Calculated properties

In the lab, Ta2O5 (phase not stated) shows a band gap of 3.9 eV. At the PBE0+D3(BJ)-ATM level, Ta2O5 (P21/m) shows a calculated band gap of 5.20 eV. At the LDA level, ordered Sn₀.₅Ge₀.₅O₂ (No. 65) shows a volume of 10.8 Å³ per atom. At the PBE level, Nb1 O5 Ta1 (No. 1) (ordered, space group P1, 33% unlike pairs) (remark: doubtful: it includes the strain energy of another functional's geometry) shows an energy relative to the Pm order of 0.673 meV/atom. According to PBE, Bi2 Lu1 O6 Y1 (No. 156) has a calculated smallest direct gap of 2.169 eV.